| Formula | Symmetry | System | Method | Result | experiment |
|---|---|---|---|---|---|
| Li4MgZnO4 | I-42m | - | r²SCAN | mass per unit volume 3.19 g/cm³; crystal binding energy relative to isolated atoms 4.09 eV per atom | - |
| ThCo3 | Cmcm | - | r²SCAN | mass per unit volume 10.52 g/cm³; formation energy ΔE_cp relative to the most competing phases 161 meV/atom; crystal binding energy relative to isolated atoms 4.97 eV per atom; density of states at the Fermi level 0.73 per eV per atom | - |
| Be2AlGe2N5 | P21 | - | r²SCAN | mass per unit volume 4.54 g/cm³; crystal binding energy relative to isolated atoms 5.16 eV per atom | - |
| NbPdS3 | Pm | no spin | r²SCAN+rVV10 | mass per unit volume 5.23 g/cm³; crystal binding energy relative to isolated atoms 4.99 eV per atom; density of states at the Fermi level 0.346 per eV per atom | - |
| magnesium orthosilicate (Mg2SiO4) | Fd-3m | - | r²SCAN | mass per unit volume 3.57 g/cm³; formation energy ΔE_cp relative to the most competing phases 55 meV/atom; crystal binding energy relative to isolated atoms 5.80 eV per atom | density = 3.559 g/cm³ (γ, ringwoodite, spinel, 298 K) |
| CaPb(CO3)2 | P21/c | - | r²SCAN | mass per unit volume 4.64 g/cm³; crystal binding energy relative to isolated atoms 5.68 eV per atom | - |
| Mn2PtAl | Pmn21 | - | r²SCAN | mass per unit volume 9.61 g/cm³; formation energy ΔE_cp relative to the most competing phases -14 meV/atom; crystal binding energy relative to isolated atoms 4.58 eV per atom; density of states at the Fermi level 0.37 per eV per atom | - |
| Sn2SiO6 | P21212 | - | r²SCAN+rVV10 | mass per unit volume 6.39 g/cm³; formation energy ΔE_cp relative to the most competing phases 35 meV/atom; crystal binding energy relative to isolated atoms 5.49 eV per atom | - |
| Rh3SbTe5 | Pmn21 | - | r²SCAN+rVV10 | mass per unit volume 8.38 g/cm³; formation energy ΔE_cp relative to the most competing phases 36 meV/atom; crystal binding energy relative to isolated atoms 4.12 eV per atom; density of states at the Fermi level 0.56 per eV per atom | - |
| Pb3S | P4/nmm | - | r²SCAN+rVV10 | mass per unit volume 9.53 g/cm³; formation energy ΔE_cp relative to the most competing phases 19 meV/atom; crystal binding energy relative to isolated atoms 3.41 eV per atom; density of states at the Fermi level 0.28 per eV per atom | - |
| LaVS4 | P21/m | - | r²SCAN+rVV10 | mass per unit volume 4.33 g/cm³; formation energy ΔE_cp relative to the most competing phases 158 meV/atom; crystal binding energy relative to isolated atoms 5.04 eV per atom | - |
| SiB2CS2 | P3m1 | - | r²SCAN | mass per unit volume 2.65 g/cm³; formation energy ΔE_cp relative to the most competing phases 53 meV/atom; crystal binding energy relative to isolated atoms 5.50 eV per atom | - |